Simulation summary

the (110) Zr3Fe2Ir surface (P4/mmm) (slab thickness = 9.0 Å) was studied in SOGGA, where its theoretical electronic band gap equals 0.00 eV.
Sn_i^× in SnGeSe3 (P21/c) (40-atom simulation cell) was studied in rVV10 (remark: doubtful), where its theoretical max. energy gap near E_F equals 0.255 eV.
FeCo4Sb4 (I4/m) was studied in SevenNet-l3i5 (machine-learned potential), where its cell volume per atom equals 17.0 Å^3/atom.
Within DFT (PBEsol), Au substituting for Cu in Ca2Pt3CuGa4 (P-4m2) (1 in 4) is found to have a density of states within about 0.4 eV of the Fermi energy of 0.477 states/eV per atom.